We ran rev-vdW-DF2 on the band of the C-N stretch of N bonded to C and Mo (mixed with the rock of CH3 bonded to C; skeletal bend at C bonded to three C and N; the 2nd highest in wavenumber of 3 such; one mode per cell) at the reacting site after the step Si-H* + Mo(NtBu)2(NMe2)2 → Si-Mo(NtBu)2(NMe2)* + HNMe2 on Si(100)-(2×1)-H phase with all dimers doubly occupied as H–Si–Si–H (computational cell 1.2 nm² in area) (remark: the product may have lower forms) and found that its ν̃_harm is 1178 1/cm.

When C substituting for S complexed with Cl substituting for S (CS–ClS) in 2H-molybdenum disulphide (2H polytype, at the measured lattice, charge +1, C3v symmetry, local vibrational mode: the 2nd highest of 2, 2-fold degenerate) is calculated with PBEsol, the ν_harm is 616 1/cm.

We ran PBEsol on the band of the Mo-O stretch of O bonded to Mo (one mode per cell) at the reacting site after the step O-MoOCl3* + H2O → O-MoOCl2(OH)* + HCl (earlier: MoOCl4 binds at O-H and loses Cl as HCl) on low-cristobalite SiO2(101) (single-silanol coverage: 4.9 nm⁻²) (computational cell 1.6 nm² in area) (remark: such values missed their lab check in r2SCAN+rVV10; the product may have lower forms) and found that its ν̃_harm is 1035 1/cm.

When C on O's site in HfO2 [Pca21] (charge +3, at a 4-fold site of O, C1 symmetry, local vibrational mode: the 2nd highest of 2, an asymmetric O-C-O stretch) is calculated with PBEsol at r2SCAN's lattice (remark: its lab check passed, but had no case like this), the ν_harm is 994 1/cm.

When the band of the rock of CH3 bonded to N (mixed with the antisymmetric deformation of CH3 bonded to N; the highest in wavenumber of 3 such; 3 modes per cell) at the reacting site after the step O-H* + Hf(NMe2)4 → O-Hf(NMe2)3* + HNMe2 on Si0.5Ge0.5(100) in which the dimer Si carries OH and the dimer Ge carries H, alternating sides along the row (computational cell 1.2 nm² in area) is calculated with r2SCAN+rVV10 (remark: one random arrangement of the alloy; the product may have lower forms), the intensity-weighted average harmonic wavenumber is 1279 1/cm.

We ran PBEsol on the band of the scissor of CH2 bonded to C and Zn (one mode per cell) at the reacting site before the step O-H* + O-ZnEt* → (O)2Zn* + C2H6 (earlier: ZnEt2 binds at O-H and loses Et as C2H6) on amorphous InGaZnO4 with 6.9 OH per nm² (1.2 nm² cell) (remark: such values missed their lab check in r2SCAN+rVV10; one small patch, and a learned potential made the glass) and found that its ν̃_harm is 1383 1/cm.

We ran r2SCAN on Hf on Y's site next to Si on Y's site in cubic Y2O3 [Ia-3] (charge -1, C1 symmetry, local vibrational mode: the 2nd highest of 2 found about its light atoms, mainly a stretch of O-Si) (remark: its lab check passed, but had no case like this) and found that its ν_harm is 709 1/cm, its ω_harm (defect ²⁸Si → ³⁰Si) is 703 1/cm and its harmonic frequency ω with an O atom 1.72 Å away from the defect's Si labeled as ¹⁸O instead of ¹⁶O is 685 1/cm.

When the band of the Hf-N stretch of N bonded to two C and Hf (mixed with the rock of CH3 bonded to N; one mode per cell) at the reacting site after the step N-H* + Hf(NMe2)4 → N-Hf(NMe2)3* + HNMe2 on β-Si3N4(0001) (NH2: 6.0 nm⁻², NH: 6.0 nm⁻²) (computational cell 1.5 nm² in area) is calculated with r2SCAN+rVV10 (remark: such values missed their lab check in r2SCAN+rVV10; the product may have lower forms; less sure, as it couples to atoms that were held), the ν̃_harm is 528 1/cm and the vibrational wavenumber in the harmonic approximation with hydrogen exchanged for deuterium is 465 1/cm.